Calculated properties

[Fe(C2H5N4)(OH)(H2O)4]³⁺ complex in water, octahedral, sextet, ligand bound by 1 ring N, protonated at ring N ×2; ligand, in any protonation state: 3-amino-1,2,4-triazole / ωB97M-V/SMD//B3LYP-D4 with no outer waters / Fe-N(ring) bond order (Wiberg): 0.26 / WBI(Fe–OH): 0.69 / Fe–Ow Wiberg bond index (min): 0.15 / max Wiberg BO for Fe–aqua bonds: 0.22